First-principles data

Formula	Method	Remark	Thermochemical threshold energy at 0 K [eV]
ionizing collision of an electron with a free OsF$_{4}$ molecule producing OsF$_{3}$ + F⁺ + 2e	CCSD(T)//ωB97X-D3(BJ)	not checked against measurements; a ground state's spin is unsure	21.63
gas-phase dissociative electron attachment e⁻ + GaCl3(PMe3) → GaCl2(PMe3)⁻ + Cl	ωB97M-V//ωB97X-D3(BJ)	not checked against measurements	2.23